{"compound": "MnHfO3", "space_group": "Pba2", "method": "r2SCAN+U", "magnetization M [μB/atom]": 0.0}
{"compound": "Fe3GaSi2", "space_group": "P6/mmm", "system": "(11-21) surface", "method": "DFT (r2SCAN)", "surface energy σ [J m-2]": 2.1}
{"compound": "ordered Sn0.5Ge0.5O2", "space_group": "Pbcn", "method": "hybrid DFT (HSE06)", "calculated E_gap [eV]": 3.5}
{"compound": "TaMoC2", "space_group": "P63/mmc", "method": "DFT (PBEsol)", "E_form [eV/atom]": -0.3}
{"compound": "Ti2Nb4N3Cl6", "space_group": "C2/m", "method": "r2SCAN+D4", "shear modulus [GPa]": 16, "modulus of elasticity [GPa]": 44}
{"compound": "BiMg2AlMo6O24", "space_group": "Pc", "method": "DFT (r2SCAN)", "shear modulus [GPa]": 25, "modulus of elasticity [GPa]": 56}
{"compound": "chalcopyrite CaGeN2(102) slab", "method": "DFT (r2SCAN)", "surface energy σ [J m-2]": 1.6}
{"compound": "NaGdCu8Mg2Si4Te4Se12", "space_group": "Pm", "method": "DFT (r2SCAN)", "remark": "the magnetic order is undecided", "maximum on-site magnetic moment [Bohr magnetons]": 6.98, "saturation magnetic polarisation Js [T]": 0.11, "energy of the lowest non-ferromagnetic order relative to the ferromagnetic state [meV per magnetic atom]": -1}